Calculated properties

Crystal & Space group & Case & Theory & Remark & Result \\
\hline
In$_4$Al$_2$As$_5$Sb & No. 8 & v$_{As}$ (q = 0) (site 4 of 5), periodic cell with 36 atoms & PBEsol & doubtful & total magnetization of the cell 0.173 Bohr magnetons; max. atomic spin moment m$_s$ 0.012 Bohr magnetons \\
InAlAsSb & No. 160 & Al$_{Sb}$ (q = 0), periodic cell with 28 atoms & r2SCAN & doubtful: the moment doesn't fit the electron count, so bands are partly filled on this k-mesh & total magnetization of the cell 1.32 Bohr magnetons; max. atomic spin moment m$_s$ 0.098 Bohr magnetons \\
MgCdS$_2$ & No. 156 & As$_{S}$ (next to 3 Cd and 1 Mg), substitution level 1/18 & PBE+D3(BJ) & - & total magnetization of the cell 0.998 Bohr magnetons; max. atomic spin moment m$_s$ 0.244 Bohr magnetons \\
TaNbCo$_4$ & No. 216 & v$_{Co}$ (q = 0), periodic cell with 24 atoms & PBE & doubtful & total magnetization of the cell 0.003 Bohr magnetons; max. atomic spin moment m$_s$ 0.000 Bohr magnetons; spin polarisation near the Fermi level -5.04 % \\